DFT results

Formula	Symmetry	Method	Remark	Result	lab value
PaCrTe<sub>4</sub>	C2/m	r2SCAN+rVV10	-	net magnetic moment μ 0.0 Bohr magnetons per atom	-
matlockite-type CaHCl	-	r2SCAN with spin–orbit coupling	-	valence-band spin-splitting energy 0.00 meV; spin-splitting parameter α of the valence band 0.00 eV Å; spin splitting Δ<sub>CB</sub> 0.00 meV; spin-splitting coefficient α<sub>CB</sub> 0.00 eV Å	-
Tl<sub>3</sub>B<sub>3</sub>S<sub>10</sub>	P-1	r²SCAN	-	hole effective mass at 3° from [1−10] 1.5 m_e; hole effective mass at 9° from [111] 2.4 m_e; hole effective mass at 15° from [11−1] 3.9 m_e	-
RhCuCa<sub>3</sub>O<sub>6</sub>	C2/c	r²SCAN	-	average Bader volume of Ca 11.5 Å3; average Bader volume of Cu 11.0 Å3; average Bader volume of Rh 10.3 Å3; average Bader volume of O 12.9 Å3	-
Ga2O3	R3m	HSE	-	calculated bandgap energy 3.8 eV	Ga2O3 (C2/m): band gap = 4.9 eV (bulk)
SrSi	Pnma	r²SCAN	-	DOS at the Fermi level 0.21 per eV per atom	-
RuNb<sub>2</sub>Ta	F-43m	r²SCAN	metallic, and in good metals electrons carry most of the heat	κ<sub>el</sub> at room temperature from the Wiedemann–Franz relation 72 W/(m K); B/G 2.44; longitudinal sound velocity 5.45 km/s; shear wave velocity 2.81 km/s; mean acoustic wave velocity 3.14 km/s; Debye temperature 367 K; minimum lattice thermal conductivity 0.95 W/(m K)	-
Ca2Al3Si3O13	P21/m	r²SCAN	-	distance between the nearest silicon and oxygen atoms 1.57 Å; distance between the nearest aluminum and oxygen atoms 1.82 Å; distance between the nearest calcium and oxygen atoms 2.21 Å	-